DFT results

orthorhombic perovskite bismuth indate (space group Pna21), (110) face | band alignment (HSE06, as a correction to r2SCAN) (remark: about 0.7 eV less on a face of like energy; a learned potential puts a cut that couldn't be used 0.13 J/m² lower) | ΔEc relative to GaAs (HSE06) 1.99 eV